[DFT-HSE06] HfZrO4 [P-1], interstitial Mn, an ordered alloy: Mn–O nearest-neighbour bond length for charge +4 = 1.81 Å, Mn–O nearest-neighbour bond length for charge +3 = 1.84 Å, Mn–O nearest-neighbour bond length for charge +2 = 1.89 Å, Mn–O nearest-neighbour bond length for charge +1 = 2.03 Å, Mn–O nearest-neighbour bond length for charge 0 = 2.03 Å, Mn–O nearest-neighbour bond length for charge -1 = 2.04 Å
[r2SCAN+rVV10] molybdenum disulfide (MoS₂) [P6₃/mmc, No. 194], polytype 2H, tensile axis [101̄0], other σ_ij = 0: stiffness of the softest long-wavelength acoustic mode at a tensile strain of 22.5% = 4.5 GPa
[HSE06 on r2SCAN geometries] aminated monoclinic HfO2(001), with 3.8 bridging NH2 and 3.8 bridging OH per nm², then modified (added HF: 0.9 per nm²), recoil ejection of F from the surface, kick along the outward normal to the F atom, which has 2 F-Hf bonds to the surface and lies 1.60 Å below the highest atom, 1.06 nm² cell at 0 K (remark: not checked against measurements): energy to remove a neutral F atom to infinity without relaxation = 7.19 eV
[r2SCAN+rVV10] Hf₀.₇₅Zr₀.₂₅O₂ (polar orthorhombic Pca2₁) doped with Sc on 12.5% of the cation sublattice and charge-balanced by vacancies on 3.12% of O sites, zero pressure, single Hf₂₁Zr₇Sc₄O₆₂ SQS realization, uniform (no nucleation or domain walls) switching through the tetragonal phase: mean anion travel with respect to the cation sublattice = 0.464 Å, effective charge of an anion over its travel = -1.96 e
[r2SCAN+rVV10] amorphous La₂Si₂O₇ network, reaction Si-O + H2 → Si-H + H-O of one molecule with one Si-O bond, single Si–O bond (1.59 Å) selected for a low-lying transition state, with the Si under attack coordinated by 4 O and the leaving O coordinated by 1 Si + 2 La, angles to the bond 94° and 114°, product state (remark: a learned potential made the glass; other bonds change too; the attacked bond doesn't fully break): Bader atomic charge Q of the attacked silicon centre = 3.18 e, Bader charge of the leaving oxygen = -1.47 e, partial charge (Bader) on the attacking H of the molecule = -0.71 e, Bader charge of the transferred hydrogen = 0.65 e
[r2SCAN+rVV10//rev-vdW-DF2] Al(CH3)2 adsorbed on Al-terminated γ-TiAl(110) precovered with 10.2 CH3 per nm², 1.37 nm² cell (remark: the same calculation in rev-vdW-DF2 missed its lab check on clean surfaces; the surface itself rearranges; a bond is so stretched that an adsorbate may be little more than its pieces; the layer rearranges into a higher form than its reference, and a lower one may exist; an adsorbed state may be short-lived; the layer has a lower arrangement that the search missed; may include a further rebuilding of the surface; the slab's lower magnetic state isn't used): E_f [reference phases: Al(s), CH₄(g), H₂(g)] = 1.76 eV, ΔΔE_ads vs. clean surface (positive = weaker binding) = 1.18 eV
[r2SCAN-D4/SMD//B3LYP-D4] attack of H₃PO₄(aq) that breaks the Si–N bond of Si(NH₂)₂(OH)-NHSiH₃ (a cluster representing silicon nitride), 1 extra explicit H2O, etchant concentration 1 mol/L, stepwise via adduct (remark: this method missed its lab check): Gibbs free energy of the product complex relative to the separated reactants at 25 °C = -64.9 kJ/mol
[DFT-HSE06] YAG (Y3Al5O12) [Ia-3d], Ce on Y's site (remark: less sure for a partly filled d or f shell; the host's gap may be too narrow; not checked against measurements): (0/+1) thermodynamic transition level above the valence band edge = 3.06 eV, (0/+1) thermodynamic transition level below the conduction band edge = 3.22 eV; vs measured: Y3Al5O12 (garnet, Ia-3d): defect level above the valence band = 2.4 eV (for Ce, deep donor (0/+), Ce3+/Ce4+, Y site, photoconductivity onset)
[LAK on r2SCAN geometries] amorphous In-Ga-Zn oxide (In:Ga:Zn = 4:2:3), O atom (bonded to 2 In and 2 Zn; 3.47 Å from the defect) at an O vacancy (charge 0; the missing O was bonded to 2 In and 2 Zn; nearest metals Zn at 1.8 Å, In at 1.9 Å, Zn at 2.1 Å, In at 2.4 Å and Ga at 3.4 Å) (remark: such values missed their lab check; a learned potential made the glass): oxygen-17 quadrupolar coupling C_Q = 2.45 MHz
[r2SCAN+rVV10 on r2SCAN geometries] interstitial Ag in amorphous InGaZnO₄, mean of per-cell minimum-energy sites (remark: not checked against measurements; a learned potential made the glass): (+1/+2) thermodynamic transition level above the valence band edge = 0.28 eV
[r2SCAN+rVV10] Si(111) slab with F surface coverage of 15.6 atoms per square nanometre, built from the bare (2×2) surface with adatoms and rest atoms, cell area 1.53 nm² (remark: a rebuilt layer, which a real surface needn't reach; this method missed its lab check on level shifts): change in the vacuum level from the unmodified surface, with potentials aligned deep in the slab = 1.20 eV
[DFT-r2SCAN] B diffusion along the coincidence interface of Rh(111) with β-Si3N4(0001), matched at 25:3 surface cells, rotated by 30°, Si3N4 strained by 2% and 2% (remark: this method missed its lab check; an idealized interface): relative stability of substitutional B (energy above the lowest-energy B state there) = 0.33 eV, energy of the B interstitial relative to the lowest-energy B configuration there = 0.00 eV
[r2SCAN-D4//rev-vdW-DF2] solid Os(C18H30)(cod) (C18H30 has SMILES CCc1c(CC)c(CC)c(CC)c(CC)c1CC), molecular crystal, space group P-1, 2 formula units per primitive cell, hypothetical packing copied from the Ru analogue (remark: the same calculation in rev-vdW-DF2 missed its lab check on differences between like compounds): static sublimation energy without vibrational contributions = 131.4 kJ/mol, sublimation enthalpy at 298 K from the static energy with a −2RT correction = 126.4 kJ/mol, ΔE_disp (D4 part of the static sublimation energy) = 94.6 kJ/mol
[r2SCAN+rVV10] single N_ad on clean NiSi(010) (standard Pnma setting, b shorter than a and c) (remark: this method missed its lab check on barriers; probably depends on the cell's size; the thin slab distorts; the surface is metastable, as it has a lower form): hopping diffusion barrier E_hop along the lowest-barrier direction = 1.807 eV
[r2SCAN ΔSCF on HSE06 geometries] a-HfO₂/a-In₃GaZn₂O₈ stack, Zn atom (bonded to 3 O at 1.82 to 1.93 Å; 3.4 Å from the defect's centre; 1.6 Å into the amorphous In3GaZn2O8 from the interface) at an O vacancy with 2 Al in place of 2 Hf beside it (charge 0; 1.1 Å into the amorphous HfO2 from the interface) in a stack (remark: atoms' shifts narrowly missed their lab check; one small model of the interface; includes a wider rearrangement of the stack; atoms move off their sites): ΔBE(Zn 2p) vs. the interior mean of defect-free amorphous In₃GaZn₂O₈ = 0.74 eV
[PBEsol ΔSCF on r2SCAN+rVV10 geometries] pristine Co(0001), Al atom (in C2H6Al; bonded to 2 C, and to 3 Co of the surface) of the adsorbed product of the step AlHMe2 → AlMe2* + H*, 1.19 nm⁻² coverage (remark: its lab check passed, but had no case like this; its calibration, in a metal, may not carry over; the product may have lower forms): Al 2p3/2 core-level binding energy (CLBE, Fermi-level reference, aligned to one measured peak) = 72.31 eV
[LAK on r2SCAN geometries] amorphous form of Ga₂O₃, Ga atom (bonded to 5 O at 1.85 to 2.06 Å), pristine, quenched model 6 (remark: such values missed their lab check; a learned potential made the glass): NQCC C_Q for Ga-71 = -11.2 MHz
[r2SCAN-D4/SMD//B3LYP-D4] HF-induced splitting of Al(OH)F(H₂O)-OAl(OH)₂(H₂O) (Al₂O₃ model cluster) at its Al–O bond under aqueous conditions, 3 additional explicit water molecules, 1 M etchant, pathway in which the metal first binds the incoming group (remark: this method missed its lab check; the metal has fewer neighbors than in many solids, so may react far more easily than its film; the metal may hold too few waters; ωB97M-V's barriers on metals are below measured ones; forms with a further bridge, which can be much lower, were left out): largest free energy barrier at 25 °C measured from the reactants or any preceding minimum = 45.9 kJ/mol, log10 of the Eyring rate constant per bond (s⁻¹) at 25 °C and 1 M etchant = 4.7
[optB88-vdW//rev-vdW-DF2] reaction SiCH3* → CH3* + Si* on Si-terminated TaSi2(10-12) precovered with 11.8 Si per nm², A = 1.53 nm² (remark: the same calculation in rev-vdW-DF2 missed its lab check on clean surfaces' barriers; the surface itself rearranges; the barrier may be too high, as the path starts above the reactants' lowest state): activation energy (E_a) relative to the adsorbed reactant state = 1.78 eV, reverse E_a relative to isolated adsorbed products = 2.30 eV
[ωB97M-V/SMD//B3LYP-D4] the aqueous cleavage of the Nb-O bond of NbO(OH)2-ONbO(OH)2 (a cluster model of Nb2O5) by H2O2 (keeping its O-O bond), 3 further explicit waters, etchant at 1 mol/L, a path on which the metal first binds the new group (remark: this method missed its lab check; includes the metal's uptake of water; the metal may hold too few waters; forms with a further bridge, which can be much lower, were left out): ΔE_elec of I3 relative to the reactant asymptote, bond intact and a new group other than water on the metal = -131.1 kJ/mol
[r2SCAN+rVV10//rev-vdW-DF2] CHCHCCH(O)CH₂CH₂CCH* dissociation to CHCHCCH(O)CH₂CH₂CC* + H* at the (100) surface of rhodium (remark: not checked against measurements): ΔE_r (each adsorbed species calculated separately) = -0.13 eV
[RPBE//rev-vdW-DF2] ligand dissociation AlH₂(acac)* → acac* + AlH₂* on the (111) facet of Pt, acac: acetylacetonate (remark: the path may rise further; only an estimate, as no saddle converged; further bonds break past the saddle): E_TS relative to the gas-phase reactant = 1.47 eV
[DFT-r2SCAN] Ru2Al3 [I4/mmm], Nb migration by the vacancy mechanism, on Al's site, paired with a vacancy of Al: niobium Bader net charge in the minimum-energy state = 1.30 e, m_Nb, lowest-energy state = 0 μB, ground-state relaxation volume = -1.3 Å3, closest Nb-Ru contact in the lowest-energy structure = 2.61 Å, closest Nb-Al contact in the lowest-energy structure = 2.92 Å
[r2SCAN+rVV10] amorphous SiO2 with 4.1 OH per nm², O atom (in C2H7O3Si; bonded to C and Si; accepting an H bond from O) of the adsorbed product of the step O-Si(OMe)3* + H2O → O-Si(OH)(OMe)2* + MeOH (earlier: Si(OMe)4 binds at O-H and loses OMe as MeOH), coverage 0.69 per nm² (remark: one small patch, and a learned potential made the glass; the surface is metastable, as it has a lower form; the product may have lower forms): O–C bond length = 1.43 Å, O–Si bond length = 1.64 Å, r(H···A) as hydrogen-bond acceptor from O–H = 1.66 Å, vertical offset Δz from the highest non-H atom of the pre-adsorption surface = 0.0 Å